With r²SCAN, we obtain for Al$_{4}$PtIrSr$_{2}$ (Amm2) (remark: metallic, and in good metals electrons carry most of the heat) a bulk over shear modulus of 1.68, a longitudinal sound speed of 4.32 km/s, a transverse sound speed of 2.49 km/s, a mean sound speed of 2.77 km/s, a Debye temperature of 293 K and a minimum lattice thermal conductivity of 0.65 W/(m K).